| Crystal | Symmetry | System | Functional | Result |
|---|---|---|---|---|
| RaCrS₂ | P4/nmm | (001) facet, 9.1 Å thin film | r2SCAN | E_surf 0.35 J m-2 |
| BaIrSbO₆ | P312 | - | BLYP | net spin moment 0.22 μB/atom |
| NiCu₂Sn₄ | C2/m | - | PBEsol | compression modulus 94 GPa |
| Na₂In₂SiS₆ | Cc | Se-on-S substitution (site 1 of 6), on 1 of 24 sublattice sites | PBEsol | substitution energy 0.22 eV |